DFT-PBEsol gives Mn₂GeO₄ (space group I4̄2d, no. 122) an enthalpy of formation of -1.5 eV/atom.
hybrid DFT (HSE06) predicts that HfBaF₆ (space group Pmma, no. 51) has a calculated min. direct gap of 8.43 eV.
r²SCAN+rVV10 gives Hg₃C₂H₂ (space group I2₁3, no. 199) a volume per atom of 44 Å³ per atom.
DFT-PBE predicts that AgReO4 (space group I41/a) has a net magnetic moment μ of 0.0 μB per atom.